Calculated properties

r2SCAN on r2SCAN+rVV10 geometries run on beta-Si3N4 (0001) (clean surface), Ru atom (bonded to 7 C, and to N and Si of the surface) of intact adsorbed Ru(EtCp)2, coverage 0.67 per nm² (remark: the surface is metastable, as it has a lower form; partly dissociated, with a bond stretched by over 18%) finished: ground-state Bader charge of Ru = 0.42 e, Bader charge on Ru in the core-hole state, including the charge of the hole = 0.11 e, adsorbate's uptake of Bader electrons in response to core ionisation (overstates the charge transfer) = 0.50
r2SCAN on r2SCAN+rVV10 geometries run on Ru(0001) with a quarter monolayer of atomic oxygen adsorbed at hcp hollows in a (2×2) arrangement, surface Ru atom (bonded to 9 Ru, and to C of the adsorbate; 1.1 Å below the adsorbate-free surface's top heavy atom) beside intact adsorbed CF, coverage 0.99 per nm² (remark: at best metastable, as a reacted form is lower) finished: ground-state Bader charge of Ru = 0.13 e, Bader charge on Ru in the core-hole state, including the charge of the hole = -0.19 e
r2SCAN on r2SCAN+rVV10 geometries run on In0.5Ga0.5As(110) (clean surface), Ru atom (bonded to 4 O, and to As of the surface) of intact adsorbed RuO4, coverage 0.69 per nm² (remark: the alloy is an ordered stand-in; a bond of the surface opens) finished: ground-state Bader charge of Ru = 1.55 e